DFT results

At the RPBE on r²SCAN+rVV10 geometries level, a short-circuited Ru(0001)/HfO2(111)/Ru(0001) capacitor with a polar Pca2_1 film (6 cation planes thick, hcp Ru strained to fit the film, abrupt single-domain model, polarization counted from cubic fluorite, polarized from bottom to top, with one O vacancy just under cation plane 3 from the bottom (by its place in the cubic fluorite), on a site that is threefold in the bulk, one per 45 Å², neutral cell) (remark: not checked against measurements) shows a formation energy of a vacancy with respect to O2 at 0 K, without correction of 5.83 eV.